Within r²SCAN, LaMn2AlGaGe (P4mm) (remark: doubtful: it relaxed to a cell whose proportions differ from the given one's by over 8%) is found to have a total magnetic moment per atom of 1.02 μB per atom.